Calculated properties

| formula | space group | case | functional | remark | result |
|---|---|---|---|---|---|
| polar orthorhombic (Pca21) HfO2 with Y on 6.25% of the cation sites and P on 6.25% of the cation sites | - | stress-free, one quasi-random Hf28Y2P2O64 cell, lowest unconstrained path found for polarization reversal in 32 formula units | r2SCAN+rVV10 | not checked against measurements; the path passes a structure below both polar states | ferroelectric switching barrier 17.2 meV per formula unit |
| SiH2I2* → SiHI2* + H* on I-precovered, Si-terminated tetragonal WSi2(112) (5.6 I/nm²) | - | 1.24 nm² surface supercell | RPBE//rev-vdW-DF2 | not checked against measurements; the surface itself rearranges; the layer rearranges into a higher form than its reference, and a lower one may exist; the layer has a lower arrangement that the search missed; may include a further rebuilding of the surface | reaction energy for separately adsorbed reactants and products 1.36 eV |
| indium zinc oxide (amorphous, 1 In per 5 Zn) | - | Zn atom (bonded to 4 O; 2.25 Å from the defect) at interstitial H (charge +1; as a hydroxyl; nearest metals Zn at 2.2 Å, Zn at 2.3 Å, Zn at 2.4 Å, Zn at 2.5 Å and Zn at 2.6 Å) | DFT (r2SCAN) | not checked against measurements; a learned potential made the glass; without the cell's charged background, about 0.2 eV higher per unit of positive charge; with the core hole its sign may differ | initial-state Zn 1s binding energy relative to the average for zinc in the defect-free film 0.37 eV; initial-state ΔBE(Zn 1s) vs. the same atom without the defect 0.29 eV |
| abstraction reaction SiH(CH3)3 + CF3 → SiH(CH2)(CH3)2 + CHF3 in the gas phase | - | - | ωB97X-D3(BJ) | - | d(C–H) of the new bond in the second product 1.10 Å; Mayer bond order between the newly bonded C and H atoms in the second product 0.99; Hirshfeld charge of the carbon atom in the second product 0.21 e |
| low-quartz SiO2 (0001) surface covered with geminal silanols at 9.7 OH groups per nm² | - | etch step (*O)SiF3 + F2(g) → *OF + SiF4(g) (F2 breaking the last Si-O back bond; once the site has reacted with 1 HF), 1.44 nm² supercell | HSE06-D3(BJ)//r2SCAN+rVV10 | not checked against measurements | ΔE_rxn with reactants and products at infinite separation -0.79 eV |
| 3C-SiC | F-43m | Mo on Si's site, 3C polytype, charge 0, spin 1, about Td symmetry, nucleus: Mo with 4 C at 2.03 Å, part of the defect and with the most spin | r2SCAN on HSE06 geometries | not checked against measurements | ⁹⁵Mo nuclear quadrupole coupling constant 0.00 MHz |
| MoSi2 | P6222 | C40 structure, in shear on (11-21) along [1-100], other stresses relaxed | RPBE | treated as a metal, though r2SCAN gives it a small gap | true shear stress at a shear strain of 19.6% 21.0 GPa; true shear stress at a shear strain of 21% 20.9 GPa; true shear stress at a shear strain of 22.8% 20.3 GPa; true shear stress at a shear strain of 24.5% 19.4 GPa |
| Mo | Im-3m, No. 229 | ordered alloy with tellurium at a site fraction x = 1/16 on the molybdenum sublattice, Mo15Te (Pm-3m), neutral cell, [100] uniaxial tension with lateral and shear stresses relaxed | DFT (r2SCAN) | - | length of the most stretched Mo–Mo bond at 12.5% tensile strain 3.699 Å; length of the most stretched Mo–Mo bond at 13.4% tensile strain 3.739 Å; length of the most stretched Mo–Mo bond at 15% tensile strain 3.808 Å; length of the most stretched Mo–Mo bond at 17.5% tensile strain 3.887 Å |
| short-circuited TiN(111)/Pca2_1-Hf0.5Zr0.5O2(001)/TiN(111) heterostructure with each electrode terminated by its Ti plane | - | 8 cation planes thick, ordered alloy, rock-salt TiN strained to fit the film, abrupt single-domain model, polarization counted from cubic fluorite, polarized from bottom to top, with one added O atom between cation planes 5 and 6 from the bottom, one per 79 Å², neutral cell, planes counted from the interface that the polarization points away from | r2SCAN+rVV10 | not checked against measurements; the added atom left the layer that it was put in; the film became distorted at an interface | LDOS at E_F (cation plane 1) 0.23 per eV per cation; LDOS at E_F (cation plane 2) 0.013 per eV per cation; LDOS at E_F (cation plane 3) 0.0018 per eV per cation; LDOS at E_F (cation plane 4) 0.00027 per eV per cation; LDOS at E_F (cation plane 5) 0.0011 per eV per cation; LDOS at E_F (cation plane 6) 0.013 per eV per cation |
| monoclinic ZrO2 | - | complex of a lanthanum atom occupying a zirconium lattice site and interstitial hydrogen, charge +1, spin 1/2, about C1 symmetry, nucleus: O with 3 Zr at 2.15 to 2.25 Å and 1 La at 2.41 Å, 4.48 Å from the atom with the most spin | PBEsol on HSE06 geometries | a lower, rearranged state exists | a_iso(¹⁷O) -2.88 MHz; ¹⁷O anisotropic hfi parameter (A∥ − a)/2 -3.96 MHz; ¹⁷O quadrupole coupling constant 0.72 MHz; spin density integrated over the atom's Voronoi cell 0.025 electrons |
| PtSSe/PtS2 heterobilayer (PtSSe on top, Se-Pt-S from the bottom) with the top layer slid 5/6 of the long cell diagonal from AbC CbA stacking | - | site labels read bottom to top with capitals for anions, layers strained to one common lattice, AbC AcB stacking at 1/3 | r2SCAN+rVV10 | not checked against measurements | relative stacking energy (AbC AcB set to zero) 68.84 meV per unit cell; van der Waals gap (distance between facing atomic planes) 3.496 Å; potential step ΔV (upper minus lower vacuum) -644.0 mV |
| monoclinic Ga2O3 | - | complex of a beryllium atom occupying a gallium lattice site and a titanium atom occupying a gallium lattice site, charge +1, spin 1/2, on the Ga site with 4 O at a mean 1.84 Å and the Ga site with 6 O at a mean 2.00 Å, about Cs symmetry, nucleus: Ga with 6 O at 1.91 to 2.10 Å, 2.1 Å from the atom with the most spin, mean of 2 alike | DD-PBE0 on HSE06 geometries | the isotropic part lacks core polarization | isotropic hyperfine parameter a(⁶⁹Ga) -46.8 MHz; ⁶⁹Ga anisotropic hyperfine parameter b (A∥ = a + 2b) -0.83 MHz |
| argutite (GeO2) | - | zinc atom occupying a germanium lattice site, charge 0, spin 1, about Cs symmetry, nucleus: O with 3 Ge at 1.89 to 1.90 Å, 2.63 Å from the atom with the most spin, mean of 2 alike | hybrid DFT (HSE06) | - | a_iso(¹⁷O) -1.93 MHz; ¹⁷O anisotropic hfi parameter (A∥ − a)/2 -2.85 MHz; ¹⁷O quadrupole coupling constant 7.62 MHz; η 0.17; spin density integrated over the atom's Voronoi cell 0.030 electrons; s-projected spin magnetization within the atom's PAW sphere 0.001 electrons |
| 6-cation-layer unsupported (101) slab of anatase TiO2 (space group I41/amd) | - | (2×1) surface supercell, unpassivated, 2 Y_Ti + 1 V_O per 39 Å², dopants in the central layers | r2SCAN+rVV10 | not checked against measurements | average bond-vector change from doping in the 1-from-surface cation layer, both-face mean 0.05 Å; average bond-vector change from doping in the 2-from-surface cation layer, both-face mean 0.19 Å; average bond-vector change from doping in the 3-from-surface cation layer, both-face mean 0.52 Å |
| vitreous As2Se3 | - | one H2O molecule | transition-state theory on PBE0-D3(BJ) on r2SCAN+rVV10 geometries | not checked against measurements; a learned potential made the glass; may hold only below about 10^3 Pa; uncertain by an order of magnitude or more; a real film may be far more permeable; in some cells one of the path's saddles is unconfirmed, so the barrier may be too low, or a lower path may be missing | log10 permeability in mol/(m s Pa) at 25 °C (dilute-gas limit, median of 5 cells) -20.0 |
| cubic gallium antimonide GaSb | F-43m, No. 216 | (110) biaxial tension, equal in-plane strains, zero out-of-plane normal stress | DFT (r2SCAN) | - | stored elastic energy when biaxially strained by 12% 235.8 meV atom⁻¹; stored elastic energy when biaxially strained by 14% 303.8 meV atom⁻¹; stored elastic energy when biaxially strained by 16% 375.2 meV atom⁻¹; stored elastic energy when biaxially strained by 18% 447.9 meV atom⁻¹ |
| gaseous ZrCl(OMe)3 | - | name: chlorotrimethoxozirconium | binary-encounter-Bethe (BEB) theory on Hartree-Fock orbitals with an ωB97M-V threshold | not checked against measurements | electron-impact total ionization cross section (TICS) at 12 eV 0.213 Å²; electron-impact total ionization cross section (TICS) at 15 eV 1.95 Å² |
| a Si vacancy near the interface of SiO2 on Si0.5Ge0.5(001) strained to Si | - | 4.9 Å into the Si0.5Ge0.5 from interface 1, at a site bonded to 2 Ge + 2 Si | hybrid DFT (HSE06) | one site in one model; the defect moves or rebonds away from this site; this method missed its lab check | Fermi-contact term A_iso for Ge-73, atom of highest spin density, q = -3 -274.3 MHz |
| amorphous In-Ga-Zn oxide (In:Ga:Zn = 1:3:6) | - | O atom (bonded to 1 Ga and 2 Zn; to 1 In, 1 Ga and 1 Zn without the defect; 2.59 Å from the defect) at an O vacancy (charge +2; the missing O was bonded to 1 In and 3 Zn; nearest metals Zn at 2.0 Å, Zn at 2.0 Å, In at 2.4 Å, Zn at 2.5 Å and Zn at 2.9 Å) | DFT (r2SCAN) | such values missed their lab check; a learned potential made the glass | ¹⁷O C_Q 3.93 MHz; quadrupole asymmetry parameter η 0.33 |
| an extra Fe atom in amorphous InGaZnO4 | - | charge +3, mean over cells | DFT (r2SCAN) | a learned potential made the glass | Bader charge of Fe at the transition state of migration 1.75 e; N↑ − N↓ at the saddle point of migration 5 Bohr magnetons; minimum Fe–neighbour separation at the saddle point of the migration path 1.82 Å; E_strain(TS) of the amorphous host, migration 6.58 eV |
| GaN(10-10) passivated with one NH2 group on every outermost Ga and one H atom on every outermost N | - | band of the rock of CH3 bonded to Si (mixed with the antisymmetric Si-C stretch of CH3 bonded to Si; the 2nd highest in wavenumber of 3 such; 2 modes per cell) at the reacting site after the step N-H* + SiMe3(NMe2) → N-SiMe3* + HNMe2, 1.0 nm² supercell | rev-vdW-DF2 | the product may have lower forms | intensity-weighted average harmonic wavenumber 739 cm-1 |
| polar orthorhombic HfO2 | Pca21, No. 29 | complex of a scandium atom occupying a hafnium lattice site and a zirconium atom occupying a hafnium lattice site, charge 0, spin 1/2, about C1 symmetry, nucleus: Sc with 7 O at 2.11 to 2.30 Å, part of the defect, 2.16 Å from the atom with the most spin | r2SCAN on HSE06 geometries | transition-metal guests' couplings missed their lab check; the electron may be partly the host's own | isotropic component of the ⁴⁵Sc hyperfine interaction -16.5 MHz; ⁴⁵Sc dipolar hyperfine coupling constant T (A_∥ = a_iso + 2T) -0.28 MHz |
| unpassivated (110) face of rutile-structured TiO2 | - | ordered monolayer of the phosphonic acid C7H9O3P (R-PO(OH)2 → RPO3H* + H*, R = benzyl, H* on a surface anion), coverage 3.49 molecules nm⁻², 2 per surface cell | r2SCAN+rVV10 on rev-vdW-DF2 geometries | this kind of calculation missed its lab check; sensitive to the slab's thickness; such changes were mostly too negative; protons moved, so the layer isn't quite the equation's product | work function shift relative to the uncoated surface, from the vacuum potential step in the absence of band bending -1.52 eV |
| clean InAs(110) slab | - | surface In atom (bonded to 3 As, and to C of the adsorbate; 0.1 Å below the adsorbate-free surface's top heavy atom) beside the adsorbed product of the step InMe3 → InMe2* + Me*, adsorbed at a surface density of 0.64 × 10¹⁴ per cm² | PBEsol ΔSCF on r2SCAN+rVV10 geometries | its lab check passed, but had no case like this; its calibration, in a metal, may not carry over; the product may have lower forms | In 3d5/2 core ionization energy (relative to the vacuum level of the surface with no adsorbate, calibrated using one experimental peak) 448.62 eV |
| single interstitial Mo atom in a-ZrO2 | - | charge q = +2, E_F − E_VBM = E_g/2, mean of the per-cell minimum-energy sites | DD-PBE0 on r2SCAN geometries | not checked against measurements; a learned potential made the glass; charge or spin leaves the guest in some cells | solution energy relative to an isolated Mo atom -5.06 eV |
| gas-phase abstraction Mo((CH3)3CN)2Cl2 + SiCl3 → Mo((CH3)3CN)2Cl + SiCl4 | - | - | PBE0-D3(BJ)//ωB97X-D3(BJ) | the same calculation in ωB97M-V missed its lab check on transition metals' reaction enthalpies | molar reaction enthalpy Δ_rH at T = 298 K -35.2 kJ mol⁻¹ |
| θ-Al2O3 | - | complex of a magnesium atom occupying an aluminum lattice site and a silicon atom occupying an aluminum lattice site, lowest-energy structure taken separately for each charge | HSEsol | not checked against measurements | P_min (q = 0), lowest principal value of the elastic dipole tensor P_ij (P > 0 for expansion) 0.4 eV; intermediate principal elastic dipole component, charge 0 (sign convention: positive = expansive) 4.5 eV; P_1 in the 0 charge state (elastic dipole principal values ordered P_1 ≥ P_2 ≥ P_3, positive for dilatation of the crystal) 5.4 eV |
| gaseous SiCl3(hfac)⁻ | - | doublet, anion of: trichloro(hexafluoroacetylacetonato)silane | ωB97X-D3(BJ) | - | zero-point vibrational energy 1.969 eV |
| near-interfacial C_i defect in an a-HfO2/a-InGaZn4O7 stack | - | 1.1 Å into the amorphous InGaZn4O7 from interface 2, bonded to 3 O at charge +4, bonded to 1 In + 2 O at charge 0 | TASK | one site in one model; shallow levels aren't counted; its depth differs with its charge | stable charge state across the a-InGaZn4O7 band gap 4 e |
| reaction RhCl3(g) + SiHCl3(g) → Rh(SiCl3)Cl2(g) + HCl(g) | - | - | CCSD(T)//ωB97X-D3(BJ) | not checked against measurements; a ground state's spin is unsure; its basis overbinds saddles with such heavy atoms, so the barrier is probably too low | ΔH‡ (298 K, singlet path, vs. separated reactants) -74.1 kJ mol⁻¹ |
| gas-phase adduct of HfI4 with PH3 preceding protonolysis to Hf(PH2)I3 and HI | - | multiplicity: singlet | r2SCAN-D4//ωB97X-D3(BJ) | not checked against measurements | relative enthalpy ΔH at 298 K (isolated reactants taken as zero) -42.9 kJ mol⁻¹ |
| beta-Si3N4 | P63/m | Hf on Si's site next to Mg on Si's site, charge -1, spin 1/2, about Cs symmetry, nucleus: Mg with 4 N at 1.90 to 2.01 Å, part of the defect, 2.01 Å from the atom with the most spin | hybrid DFT (HSE06) | the isotropic part lacks core polarization | smallest-magnitude principal value of the ²⁵Mg hyperfine tensor 2.24 MHz; magnesium-25 hyperfine interaction along the principal axis of second-strongest coupling 2.82 MHz; magnesium-25 hyperfine interaction along the principal axis of strongest coupling 2.85 MHz |